First-principles data

KBiZr2O6 (space group C2/m) / MACE-MPA-0 (machine-learned potential) / enthalpy of formation: -2.62 eV/atom
Fe2SSe (space group P4mm) / PBE+D3(BJ) (remark: doubtful) / enthalpy of formation: -0.43 eV/atom
Si2CN4 (space group Aea2) / PBEsol (remark: doubtful) / enthalpy of formation: -0.70 eV/atom
Pb2CGe (space group P3m1) / r2SCAN (remark: doubtful: it includes the strain energy of another functional's geometry) / enthalpy of formation: 1.01 eV/atom
Sc2AlIn3N6 (space group P2/m) / LDA / enthalpy of formation: -0.98 eV/atom
CsRbSbTlCl6 (space group F-43m) / r2SCAN (remark: doubtful: it includes the strain energy of another functional's geometry) / enthalpy of formation: -1.56 eV/atom
Cs2CdS2O6 (space group R-3m) / PBEsol / enthalpy of formation: -1.60 eV/atom
PbCdSSe (space group P4/mmm) / PBEsol / enthalpy of formation: -0.47 eV/atom
VTa2NbN4 (space group P3m1) / rev-vdW-DF2 (remark: doubtful: it includes the strain energy of another functional's geometry) / enthalpy of formation: -0.93 eV/atom
normal spinel cobalt gallate / rSCAN (remark: doubtful: it includes the strain energy of another functional's geometry) / enthalpy of formation: -1.84 eV/atom
KO (potassium peroxide) (space group P-62m) / MACE-MPA-0+D3(BJ) (machine-learned potential) / enthalpy of formation: -1.30 eV/atom [experiment: K2O2 (Cmce): formation enthalpy = -495.8 kJ/mol (298 K)]
TiMo2ReS8 (space group P3m1) / PBE+D3(BJ) / enthalpy of formation: -0.93 eV/atom
Hf4TiCN4 (space group R3m) / SevenNet-l3i5 (machine-learned potential) / enthalpy of formation: -1.63 eV/atom
Mn2TiVO6 (space group P-1) / PBE+U / enthalpy of formation: -2.59 eV/atom
Ag3Ga3Se5Te (space group Cm) / PBE+D3(BJ) / enthalpy of formation: -0.24 eV/atom
NbMoO4 (space group Cmmm) / PBE / enthalpy of formation: -2.20 eV/atom